DFT results

Formula; System; Functional; Remark; Result
perovskite cell of 8 BaTiO₃ units with co-substitution of 2 Ba by Ca and 2 Ti by Hf; one SQS supercell relaxed to zero stress, Cm symmetry; r2SCAN+rVV10; not checked against measurements; "average Hf bond length 2.062 angstrom; shortest nearest-neighbour bond length at Hf sites 2.024 angstrom; effective coordination number (ECN) of hafnium 6; maximum Hf displacement from the ideal position 0.08 angstrom; maximum O displacement from the ideal position 0.11 angstrom"
wurtzite AlN with Be on 25% of the cation sites and Hf on 25% of the cation sites; stress-free, one quasi-random Al24Be12Hf12N48 cell; r2SCAN+rVV10; -; average bond length of Hf 2.065 angstrom